1. hexagonal ZnKP in P6_3/mmc: BEEF-vdW (remark: doubtful: it includes the strain energy of another functional's geometry) formation energy from the elements -0.49 eV atom⁻¹
2. monoclinic SnHf2Se5Te in Cm, 2D form, number of layers: 1: MS-PBEl (remark: doubtful: it includes the strain energy of another functional's geometry) formation energy from the elements -0.92 eV atom⁻¹
3. beta-silver molybdate: MS2 (remark: doubtful: it includes the strain energy of another functional's geometry) formation energy from the elements -1.15 eV atom⁻¹; vs measured: formation enthalpy = -206.6 kcal/mol (298 K)
4. tetragonal InPd8 in I4/mmm: N12 formation energy from the elements -0.24 eV atom⁻¹
5. MgCdSn2F12 in I4/mmm: PBEsol formation energy from the elements -2.42 eV atom⁻¹
6. monoclinic Al4Se3STe2 in Cm: HSE06 formation energy from the elements -0.91 eV atom⁻¹
7. trigonal V3Ta2TiC3 in P3m1: r2SCAN formation energy from the elements -0.62 eV atom⁻¹
8. orthorhombic Au4K4Se7S in Imm2: r2SCAN formation energy from the elements -0.71 eV atom⁻¹
9. MgHN in Ama2: rev-vdW-DF2 (remark: doubtful: it includes the strain energy of another functional's geometry) formation energy from the elements -0.65 eV atom⁻¹
10. ScBi2AlO6 in P21/c: PBEsol formation energy from the elements -2.29 eV atom⁻¹
11. tetragonal PtSmSi in I4_1md: SevenNet-0 (machine-learned potential) formation energy from the elements -1.17 eV atom⁻¹
12. monoclinic Ti2Si3C5 in Cm: r²SCAN+rVV10 (remark: doubtful: it includes the strain energy of another functional's geometry) formation energy from the elements -0.24 eV atom⁻¹